| crystal | space group | theory | formation energy per atom [eV atom⁻¹] |
|---|---|---|---|
| O2Bi2F7 | C2/m, #12 | r2SCAN+rVV10 | -1.9 |
| AuRhNiHf | Pmmm, #47 | DFT (r2SCAN) | -0.6 |